compound  case  method  remark  stable charge state q at EF = EV (amorphous InGaZnO4) [e]  stable charge state at the CBM of amorphous InGaZnO4 [e]
O vacancy with an extra NH near the interface between amorphous InGaZnO4 and its amorphous SiO2 overlayer (structural model 2)  0.5 angstroms inside the InGaZnO4 (amorphous) from interface 1  TASK  one site in one model; shallow levels aren't counted  1  0.00